When Pt2S2SeTe [#8] (uniaxial strain ε = -3% along [010]) is calculated with PBE+D3(BJ), the density of states within about 0.4 eV of the Fermi level is 0.253 states/eV per atom, the energy relative to the unstrained cell is 7.300 meV/atom and the uniaxial stress, positive in tension is -3.848 GPa.

When Fe3TlS3 [#176] is calculated with PW91 (remark: doubtful: it includes the strain energy of another functional's geometry), the energy of formation is -0.4 eV/atom.

In experiments on CsI (CsCl type, Pm-3m), the shear modulus is 7.3 GPa. In experiments on CsI (cubic, Pm-3m), the Young's modulus is 18 GPa (293 K, polycrystal average from single-crystal data). We ran r2SCAN on rock-salt cesium iodide and found that its shear modulus (Hill average) is 4.36 GPa, its Young's modulus (Hill average) is 11.33 GPa, its elastic constant C11 is 23.86 GPa, its elastic constant C12 is 2.31 GPa and its elastic constant C44 is 2.12 GPa.

When YScAl2O6 [#164] ((10-10) plane strained biaxially by +2.4%, remaining dimensions unchanged) is calculated with mBJ, the calculated smallest direct gap is 5.449 eV.